Computed values

formula & symmetry & functional & formation energy per atom [eV/atom] \\
\hline
monoclinic PdAsS & C2/c, monoclinic & r²SCAN+rVV10 & -0.38 \\
YNi2Ga & P63/mmc & r2SCAN & -0.55 \\
triclinic NiSe3I2 & P-1, triclinic & r²SCAN+rVV10 & -0.05 \\
cubic cesium hexafluoroniobate & Fm-3m, cubic & PBE & -3.19 \\
BPN2F2 & P-421m & optB86b-vdW & -1.45 \\
monoclinic Cs3NiSiO5 & Cc, monoclinic & r²SCAN+U & -1.99 \\
tetragonal Ni2PdF6 & P42/mnm, tetragonal & r²SCAN+U & -2.00 \\
tetragonal Pd5SnSi & P4/mmm, tetragonal & r2SCAN & -0.61 \\
CuAl2Cr3Se8 & R3m & r2SCAN & -0.86 \\
triclinic TeI6 & P-1, triclinic & r²SCAN+rVV10 & 0.01 \\
tetragonal BaCoSe2 & P4/nmm, tetragonal & r2SCAN & -1.28 \\
K2MgPb & P4/nmm & r2SCAN & -0.20 \\
trigonal LiRuWO6 & P-31c, trigonal & r2SCAN & -1.80 \\
monoclinic lanthanum vanadite & C2/c, monoclinic & r²SCAN+U+rVV10 & -3.28 \\
rhombohedral cesium tin trichloride & R-3c, rhombohedral & PBE & -1.48 \\
tetragonal Cs4BSe2I3 & P4/mmm, tetragonal & r2SCAN & -1.35 \\